* MgZnTe2 in Pna21: r2SCAN meta-GGA calculated minimum direct band gap 2.470 eV
* MgAg2TiSe4 in I-4, tetragonal, (100) facet, 11.8 Å film: r2SCAN meta-GGA calculated minimum direct band gap 1.701 eV